When a (100) slab of tetragonal CsAgCl$_2$ (9.9-Å-thick slab) is calculated with GGA-PBEsol, the theoretical minimum vertical band gap is 2.648 eV.